DFT results

Q: What does PET-OMat-S (machine-learned potential) give for K2Tl3InBr6 (C2)?
A: The bulk modulus is 15 GPa.

Q: What does LDA give for MgZn₄SeTe₄ (Imm2)?
A: The electron band mass is 0.10 m0.

Q: What does PBEsol give for strontium zinc oxysulfide (SrZnOS) (P6₃mc)?
A: The direction-averaged n(0) is 2.216 and the Δn (n_e − n_o) is -0.214.

Q: What does r²SCAN+rVV10 give for MgIn₃Sc₄Ni₂ (Amm2)?
A: The density of states N(E) averaged over approximately E_F ± 0.4 eV is 0.642 states/eV per atom and the energy of mixing ΔE_mix (reference states: Mg₂Sc₂Ni and In₂Sc₂Ni, both in space group I4/mmm) is -49.50 meV per atom.